Y5Pd2Te [#140]
functional: r2SCAN
average QTAIM charge of Y: 1.38 e
average QTAIM charge of Pd: -2.40 e
average QTAIM charge of Te: -1.86 e

Cr6BC3 [#38]
functional: r2SCAN
average QTAIM charge of Cr: 0.97 e
average QTAIM charge of B: -1.18 e
average QTAIM charge of C: -1.55 e

Ba6Ir2Au [#162]
functional: r2SCAN
average QTAIM charge of Ba: 0.92 e
average QTAIM charge of Ir: -1.98 e
average QTAIM charge of Au: -1.46 e

Fr3MnH5 [#140]
functional: r²SCAN+rVV10
average QTAIM charge of Fr: 0.77 e
average QTAIM charge of Mn: 0.98 e
average QTAIM charge of H: -0.66 e